DFT results

At the OFR2 level, the Cu_Pt defect in fluorite-type PtSn2 (space group Fm-3m, No. 225) (1 of 8 replaced) shows a DOS within ~0.4 eV of EF of 0.363 states/eV per atom.
According to r2SCAN+SOC, the Mg_Mo defect in TaMoN (space group P4/nmm, No. 129) (1 of 8 replaced) has a DOS within ~0.4 eV of EF of 0.317 states/eV per atom.
At the r2SCAN level, the Sn_Zn defect in PdCu6Zn (space group P-6m2, No. 187) (1 of 6 replaced) shows a DOS within ~0.4 eV of EF of 0.309 states/eV per atom.
At the HSE06 level, the La_Y defect in CaYSn2 (space group P4/mmm, No. 123) (with 10% lanthanum) shows a DOS within ~0.4 eV of EF of 0.508 states/eV per atom.
At the LDA level, the neutral V_Al defect in ZnGa8Al2 (space group P4/mmm, No. 123) (33-atom host supercell) shows a DOS within ~0.4 eV of EF of 0.385 states/eV per atom.
According to r2SCAN, TaNb3Pt5 (space group Imm2) has a DOS within ~0.4 eV of EF of 0.869 states/eV per atom and a mixing enthalpy with respect to I4/mmm Ta4Pt5 and I4/mmm Nb4Pt5 of -2.472 meV per atom.
According to HSE06, TaNb3S8 (space group Immm) has a DOS within ~0.4 eV of EF of 0.403 states/eV per atom.
At the GAM level, VWRh6 (space group P-6m2, No. 187) shows a DOS within ~0.4 eV of EF of 0.765 states/eV per atom.